- scandium trialuminide in Pm-3m, L12 structure, in biaxial tension in (110), equal strains in the plane, free along its normal: RPBE mean in-plane Cauchy stress at a biaxial strain of 0.8% 1.53 GPa, mean in-plane Cauchy stress at a biaxial strain of 2% 3.55 GPa, mean in-plane Cauchy stress at a biaxial strain of 4% 6.36 GPa, mean in-plane Cauchy stress at a biaxial strain of 6% 8.66 GPa, mean in-plane Cauchy stress at a biaxial strain of 8% 10.3 GPa, mean in-plane Cauchy stress at a biaxial strain of 10% 11.4 GPa
- zinc oxide in P6_3mc, wurtzite structure, in biaxial tension in (0001), equal strains in the plane, free along its normal: RPBE mean in-plane Cauchy stress at a biaxial strain of 8.2% 10.9 GPa, mean in-plane Cauchy stress at a biaxial strain of 8.5% 4.60 GPa, mean in-plane Cauchy stress at a biaxial strain of 9% 4.94 GPa, mean in-plane Cauchy stress at a biaxial strain of 10% 5.60 GPa